crystal, system, theory, remark, result
surface reaction Al(N(CH3)2)3Br(ads) → Al(N(CH3)2)2Br(ads) + N(CH3)2(ads) on Al3Sc(111) with mixed Al/Sc termination, -, optB88-vdW//rev-vdW-DF2, this method puts whole depositions too far uphill, reaction energy at infinite separation of the adsorbed species 0.01 eV
the reaction BH2Cl* → BH2* + Cl* on Cu(111), -, r²SCAN+rVV10//rev-vdW-DF2, not checked against measurements, reaction energy at infinite separation of the adsorbed species -0.05 eV
bare Mo(110), "reaction FC6H4NH2 → C6H5FN* + H* (by N-H scission), 1.12 nm² cell", optB88-vdW//r²SCAN+rVV10, not checked against measurements, "ΔEr for forming the adsorbed products from the non-interacting reactants, with the surface annealed -3.21 eV"
amorphous SiO2 with 4.1 Si-CH3 groups/nm², "reaction MoCl5 → MoCl4* + Cl* (opening one of the surface's Si-O bonds), 1.45 nm² of surface per supercell", r²SCAN+rVV10, not checked against measurements; may include the release of crowding strain; one patch of a glass that a learned potential made; the slab may have a lower form, ΔEr for forming the adsorbed products from the non-interacting reactants 1.18 eV